DFT results

crystal, space group, case, theory, remark, result, experiment
BiLaBa, I4/mmm, -, vdW-DF, -, density of states N(E) averaged over approximately EF ± 0.4 eV 1.074 states/eV per atom, -
Ni4TiHf, F-43m, "Cu substitutional on Ni (Cu_Ni), 1 in 16", DFT-r2SCAN, -, density of states N(E) averaged over approximately EF ± 0.4 eV 0.972 states/eV per atom, -
Pt3Ti3ScY2, Amm2, -, rVV10+SOC, -, density of states N(E) averaged over approximately EF ± 0.4 eV 1.104 states/eV per atom; formation energy referenced to the P-62m phases of ScTiPt and YTiPt 1.842 meV atom⁻¹, -
Bi3Pt2Te, P-3, "Sb substitutional on Bi (Sb_Bi), 1 in 18", DFT (LDA), -, density of states N(E) averaged over approximately EF ± 0.4 eV 0.465 states/eV per atom, -
A15 AlNb3, Pm-3n, "Lu substitutional on Nb (Lu_Nb), 4.17% Lu", DFT-HSE06, -, density of states N(E) averaged over approximately EF ± 0.4 eV 0.808 states/eV per atom, -
ZnPt9Hf2, P4/mmm, -, SCAN+rVV10, -, density of states N(E) averaged over approximately EF ± 0.4 eV 0.453 states/eV per atom, -
Sc6InAl5, Immm, "neutral In-on-Al antisite (site 1 of 3), 24-atom cell", mBEEF, -, density of states N(E) averaged over approximately EF ± 0.4 eV 0.500 states/eV per atom, -
W2Nb3Ta3C4, P3m1, "neutral C vacancy (V_C) (next to 6 Ta), 48-atom cell", DFT-r2SCAN, -, density of states N(E) averaged over approximately EF ± 0.4 eV 0.395 states/eV per atom, -
Ir6ZrHf, P4/mmm, -, OFR2, -, density of states N(E) averaged over approximately EF ± 0.4 eV 0.750 states/eV per atom, -
AlIn3Y12, P4/mmm, -, r2SCAN+rVV10, -, density of states N(E) averaged over approximately EF ± 0.4 eV 1.158 states/eV per atom, -
AlTi2, I4/mmm, -, HISS, -, density of states N(E) averaged over approximately EF ± 0.4 eV 0.450 states/eV per atom, -
Sn3WS5Se3, Cm, "As substitutional on S (As_S) (site 1 of 3), 1 in 10", DFT-HSE06, -, density of states N(E) averaged over approximately EF ± 0.4 eV 0.160 states/eV per atom, -
HfTa4Nb2C7, C2/m, -, r2SCAN-L, -, density of states N(E) averaged over approximately EF ± 0.4 eV 0.311 states/eV per atom, -
ZnTa8, I4/mmm, "neutral interstitial O (O_i), 27-atom cell", DFT-PBEsol, -, density of states N(E) averaged over approximately EF ± 0.4 eV 0.838 states/eV per atom, -
V3TeSe5, Cm, -, r2SCAN+D3(BJ), -, density of states N(E) averaged over approximately EF ± 0.4 eV 0.535 states/eV per atom; formation energy referenced to the C2/m phases of VTe2 and VSe2 -22.16 meV atom⁻¹, -
PtAg5, P4/mmm, -, r2SCAN+D3(BJ)-ATM, -, density of states N(E) averaged over approximately EF ± 0.4 eV 0.345 states/eV per atom, -
Ni12Hf2P7, P-6, "Ti substitutional on Hf (Ti_Hf) (15-fold site), 1 in 4", r2SCAN-L, -, density of states N(E) averaged over approximately EF ± 0.4 eV 0.497 states/eV per atom, -
Y4As3Sb, Cmmm, -, DFT-r2SCAN, -, density of states N(E) averaged over approximately EF ± 0.4 eV 0.100 states/eV per atom, -
NiCo4Fe3B4, Cm, "Mn substitutional on Fe (Mn_Fe) (next to 4 B, 5 Co, 3 Fe and 3 Ni), 1 in 9", optPBE-vdW, -, density of states N(E) averaged over approximately EF ± 0.4 eV 0.895 states/eV per atom; near-EF spin polarization -40.50 %; net μ_spin per cell 31.38 μB; largest atomic spin magnetic moment 2.489 μB, -
B2 IrAl, Pm-3m, -, DFT (LDA), -, density of states N(E) averaged over approximately EF ± 0.4 eV 0.373 states/eV per atom, -
Pt3V, Pm-3m, "W substitutional on Pt (W_Pt), 1 in 24", DFT-HSE06, doubtful: the cell isn't fully relaxed, density of states N(E) averaged over approximately EF ± 0.4 eV 0.423 states/eV per atom; near-EF spin polarization 15.82 %; net μ_spin per cell 13.18 μB; largest atomic spin magnetic moment 1.913 μB, -
MoTiNb2C4, I-4m2, "Ag substitutional on Mo (Ag_Mo), 1 in 4", OFR2, -, density of states N(E) averaged over approximately EF ± 0.4 eV 0.422 states/eV per atom, -
HfTi2CN2, P-3m1, "Zr substitutional on Hf (Zr_Hf), 25% Zr", DFT-HSE06, -, density of states N(E) averaged over approximately EF ± 0.4 eV 0.263 states/eV per atom, -
B2 PdMn, Pm-3m, -, DFT-r2SCAN, not the ground state, density of states N(E) averaged over approximately EF ± 0.4 eV 0.431 states/eV per atom; near-EF spin polarization -32.65 %; largest atomic spin magnetic moment 4.242 μB, "PdMn (P4/mmm): ordered moment 4.4 μB (for Mn, neutron diffraction)"
MnNiSTe, R3m, "neutral Ni-on-S antisite, 28-atom cell", optPBE-vdW, -, density of states N(E) averaged over approximately EF ± 0.4 eV 0.628 states/eV per atom; near-EF spin polarization 25.33 %; net μ_spin per cell 24.95 μB; largest atomic spin magnetic moment 3.727 μB, -
Zn6Ca5Sr, Cmmm, -, DFT-r2SCAN, -, density of states N(E) averaged over approximately EF ± 0.4 eV 0.629 states/eV per atom, -
Chevrel-phase BiMo6Se8, -, "neutral Mo vacancy (V_Mo), 30-atom cell", HSE12, -, density of states N(E) averaged over approximately EF ± 0.4 eV 0.158 states/eV per atom, -
Mo2VReS8, Cm, -, rVV10, -, density of states N(E) averaged over approximately EF ± 0.4 eV 0.454 states/eV per atom, -
Rh2MnSc, Fm-3m, "Co substitutional on Rh (Co_Rh), 1 in 16", DFT-r2SCAN, -, density of states N(E) averaged over approximately EF ± 0.4 eV 0.431 states/eV per atom; near-EF spin polarization 14.36 %; net μ_spin per cell 36.17 μB; largest atomic spin magnetic moment 4.022 μB, -
Ag2Au2Sr, I4/mmm, "Pb substitutional on Ag (Pb_Ag), 1 in 10", DFT-PBEsol, -, density of states N(E) averaged over approximately EF ± 0.4 eV 0.372 states/eV per atom, -
SnPt2, I4/mmm, "Cu substitutional on Pt (Cu_Pt), 1 in 16", DFT-PBEsol, -, density of states N(E) averaged over approximately EF ± 0.4 eV 0.357 states/eV per atom, -
Sn2TaS3Se3, P3m1, "Br substitutional on Se (Br_Se) (site 1 of 3), 16.7% Br", r2SCAN+D3(BJ), -, density of states N(E) averaged over approximately EF ± 0.4 eV 0.315 states/eV per atom, -